## LiAlTe2 (space group I-42d), (110) surface
r²SCAN+rVV10 results
ionization potential: 5.96 eV

## MoInO3 (space group P-1, No. 2), (101) surface
r²SCAN+U results
ionization potential: 5.52 eV

## ZrSnO4 (space group P2/c), (11-1) surface
r2SCAN meta-GGA results
ionization potential: 7.20 eV

## Sr2PtAs2 (space group Immm), (011) surface
r2SCAN meta-GGA results
ionization potential: 2.88 eV

## ordered Mg0.75Cd0.25S (space group R-3m, No. 166), (01-18) surface
r2SCAN meta-GGA results
ionization potential: 5.59 eV

## PtZnNa2O4 (space group P2/m, No. 10), (111) surface
r2SCAN meta-GGA results
ionization potential: 4.40 eV

## Sb4O5Cl2 (space group P21/c), (100) surface
r²SCAN+rVV10 results
ionization potential: 6.83 eV

## chalcopyrite CdSiAs2, (110) surface
r²SCAN+rVV10 results
ionization potential: 5.45 eV

## CdPb3Se4 (space group R-3m, No. 166), (01-18) surface
r²SCAN+rVV10 results
ionization potential: 4.60 eV

## AlSc3O6 (space group R-3, No. 148), (21-31) surface
r²SCAN+rVV10 results
ionization potential: 6.07 eV

## paraelectric NbLiO3 (space group R-3c, No. 167), (01-18) surface
r2SCAN meta-GGA results
ionization potential: 7.35 eV

## ZnLiRbS2 (space group I-4m2, No. 119), (001) surface
r²SCAN+rVV10 results
ionization potential: 2.76 eV

## Ag2HgSiS4 (space group I-42m), (001) surface
r2SCAN meta-GGA results
ionization potential: 5.20 eV

## delafossite InCuO2, (01-12) surface
r2SCAN meta-GGA results
ionization potential: 4.91 eV

## Cu3AsS4 (space group Pmn21), (110) surface
r2SCAN meta-GGA results
ionization potential: 4.98 eV

## Lu2Mo4O15 (space group P21/c), (100) surface
r2SCAN meta-GGA results
ionization potential: 8.50 eV

## Sn3GeO5 (space group P21, No. 4), (101) surface
r2SCAN meta-GGA results
ionization potential: 5.18 eV

## theta-Al2O3 (space group C2/m, No. 12), (100) surface
r²SCAN+rVV10 results
ionization potential: 7.12 eV

## FeBa2O3Br (space group P4/nmm, No. 129), (001) surface
r²SCAN+U+rVV10 results
ionization potential: 6.85 eV

## Aurivillius-phase Ta2Bi2BaO9 (space group I4/mmm, No. 139), (105) surface
r2SCAN meta-GGA results
ionization potential: 6.55 eV

## VPaO5 (space group Pbcm, No. 57), (031) surface
r²SCAN+rVV10 results
ionization potential: 7.13 eV

## BeDyCsTe3 (space group Cmcm, No. 63), (010) surface
r²SCAN+rVV10 results
remark: 4f levels left out
ionization potential: 2.46 eV

## TaCu3Se2S2 (space group Cmm2, No. 35), (110) surface
r2SCAN meta-GGA results
ionization potential: 4.73 eV

## ilmenite-type TiZnO3 (space group R-3, No. 148), (0001) surface
r2SCAN meta-GGA results
ionization potential: 6.59 eV